First-principles data

CoSi (P213), free-standing 1.75 nm thick (100) film, 32 atomic layers, both faces Co/Si-terminated and cut 0.87 Å above the next Co/Si layer, with 5.2 H atoms/nm² adsorbed in an ordered layer on the top face, 300 K, current along the more conductive in-plane <100> axis by DFT (r2SCAN) (remark: not checked against measurements; magnetic here, unlike the bulk, perhaps spuriously; functionals differ widely on its moments) → ballistic conductance per width (Fermi level shifted by -0.2 eV) 5.10 G₀/nm, ballistic conductance per width (Fermi level shifted by -0.1 eV) 4.03 G₀/nm, ballistic conductance per width (Fermi level shifted by +0.1 eV) 4.31 G₀/nm, ballistic conductance per width (Fermi level shifted by +0.2 eV) 4.43 G₀/nm
ordered Ga0.125Al0.875N (No. 8), Ca on the Ga site, ordered compound, μ_i set to the pure elements by hybrid DFT (HSE06) (remark: a lower state may be missing; not checked against measurements) → formation energy with Fermi level in mid gap 1.51 eV, most stable charge with Fermi level in mid gap -1 e, formation energy with Fermi level at valence band top (charge +1) 2.72 eV, formation energy with Fermi level at valence band top (charge 0) 3.10 eV, formation energy with Fermi level at valence band top (charge -1) 4.13 eV
bare β-Si3N4(10-10), C atom (in CH3Al; bonded to 3 H and Al) of reacted AlMe3 (split into CH3Al (on N) and 2 × CH3 (on Si)), coverage 0.76 per nm² by r2SCAN ΔSCF on r2SCAN+rVV10 geometries (remark: its lab check passed, but had no case like this; other products may be lower) → core-level C 1s binding energy (from the vacuum level of the adsorbate-free surface, calibrated to one measured line) 289.77 eV
F-covered monoclinic ZrO2(-111), 18.0 F atoms/nm², reaction Zr* + CO(g) → Zr(CO)* at a top Zr atom (originally bonded to 6 F; already out on the surface, 6.4 Å from its lattice site), rebuilt surface structure, A_cell = 1.33 nm² by RPBE//r2SCAN+rVV10 (remark: not checked against measurements; a state may be metastable; the surface has many rebuilt forms, and lower ones may exist; the surface is metastable, as it has a lower form) → reaction energy of the ligand's uptake 0.34 eV